formula	system	theory	remark	Φn (P pointing away from the interface) [eV]	electron Schottky barrier height with polarization pointing toward the interface [eV]	hole barrier height for polarization directed away from the interface [eV]	hole barrier height for polarization directed toward the interface [eV]
a shorted capacitor of polar (Pca21) Hf0.5Zr0.5O2 (111) between Ir(111) electrodes	6 cation planes thick, ordered alloy, fcc Ir strained to fit the film, abrupt single-domain model, polarization counted from cubic fluorite, with 1 O added for each outermost cation at its top interface, polarized away from the top interface	PBEsol with a finer k-mesh on r2SCAN+rVV10 geometries	the same calculation in HSE06 missed its lab check	2.82	2.03	1.13	1.91